DFT results

a free-standing (101) film of 6 cation layers cut from tetragonal (P42/nmc) ZrO2, indexed on a 3.6 × 3.6 × 5.2 Å cell, bare, doped with 2 Al for Zr and 1 O vacancy per 45 Å² cell, dopants in the second cation layer; one-shot HSE06 on r²SCAN+rVV10 orbitals and geometries (remark: the same calculation in r2SCAN+rVV10 missed its lab check; the doped film is only metastable with the dopants in the middle); segregation energy E_seg relative to the slab centre (negative = favourable): -0.567 eV per Al
unsupported (001) nanosheet comprising 6 cationic layers of orthorhombic Pca21-HfO2, polar axis c, 1×2 cell, with 2 × (OH⁻ added on the positive face and H⁺ added on the negative face), doped with 1 Al for Hf and 1 F for O per 52 Å² cell, dopants in the outermost cation layer at the polarization's positive face; LDA on r²SCAN+rVV10 geometries (remark: the same calculation in r2SCAN+rVV10 missed its lab check); segregation energy E_seg relative to the slab centre (negative = favourable): -1.267 eV per Al